1. trigonal Al1 Ga1 P1 Sb1 (#156), substitutional Cd impurity at the Al site, dopant: Cd, 11.1%: PBEsol computed ε(lowest unoccupied) − ε(highest occupied) 0.000 eV